Q: What does MACE-MPA-0 (machine-learned potential) give for a neutral Au vacancy in Cs4AuCuAs2 (space group C2/m) (32-atom cell, from the pure elements)?
A: The ΔEf is 1.28 eV.

Task: estimate the HSE06 result for a neutral Va_{S} center (next to 2 Mo and 1 V) in a sheet of NbMoVS6 (27 atoms per supercell).
Answer: EA 5.77 eV

Q: What does PBEsol give for AlYMg (10-10) (space group P-62m) (12.6 Å thick layer)?
A: The γ_surf is 1.44 J/m2.

Q: What does r²SCAN+D3(BJ) give for Se substituting for Br (4-fold site) in Cs2Li3Br5 (space group C2/m) (1 in 15) (remark: doubtful: it includes the strain energy of another functional's geometry)?
A: The substitutional energy is 2.90 eV.

Q: What does optB86b-vdW give for Ru3Pt5 (space group P4/mmm)?
A: The density of states within about 0.4 eV of the Fermi energy is 1.316 states/eV per atom.

Q: What does HISS+SOC give for the (101) surface of PtCuGa4 (space group P4/mmm) (13.5 Å film)?
A: The density of states within about 0.2 eV of the Fermi energy is 0.298 states/eV per atom.

Task: estimate the rVV10 result for a neutral Te vacancy (site 2 of 4) in Sb6S2Te7 (space group P-1) (30-atom cell).
Answer: mean radial displacement of the defect's first coordination shell (positive outward) -0.140 Å and maximum atomic displacement in the host lattice 0.618 Å

Task: estimate the r²SCAN+D3(BJ) result for an ultrathin sheet of Sn3ZrS7Se (space group Pm) (1-layer-thick film).
Answer: enthalpy of formation -0.78 eV/atom

Task: estimate the r2SCAN result for the (001) surface of Cr2Rh5 (space group C2/c) (13.5 Å film) (remark: doubtful).
Answer: γ_surf 1.85 J/m2

Task: estimate the r2SCAN result for a neutral V vacancy in CsVI3 (space group P63/mmc) (30-atom cell) (remark: not the ground state).
Answer: net spin magnetic moment per cell 13 μ_B and max. atomic spin moment ms 2.648 μ_B

Task: estimate the r²SCAN+D3(BJ) result for P substituting for S (next to 2 Sn and 1 Ti) in ZrTiSn2S8 (space group P2/m) (1 in 16).
Answer: density of states within about 0.4 eV of the Fermi energy 0.203 states/eV per atom

Q: What does r2SCAN give for Mg2BaO3 (100) (space group Immm) (5.3 Å thick layer)?
A: The γ_surf is 1.44 J/m2.